Compound & Symmetry & Theory & Density [g/cm³] & Energy above competing phases [meV/atom] & Cohesive energy [eV/atom] \\
\hline
BaCa$_2$Cl$_6$ & P-31m & r2SCAN+rVV10 & 2.56 & 47 & 4.45 \\